## HfTi2TaS2Te5Se (Pm)
HSE06+D3(BJ) results
remark: doubtful: it includes the strain energy of another functional's geometry
formation energy referenced to the Pm phases of Hf3TaS2Te5Se and Ti3TaS2Te5Se: -8.571 meV atom⁻¹